DFT results

formula & case & measured & theory & result \\
\hline
ferroelectric orthorhombic hafnium oxide & (100) surface, 5.3 Å thick film & - & PBE0@PBE & E$_{vac}$ − E$_{VBM}$ 8.9 eV \\
B2 cobalt aluminide & - & formation enthalpy = -26.4 kcal/mol (CsCl type) & GGA-PBE & formation enthalpy -0.6 eV per atom \\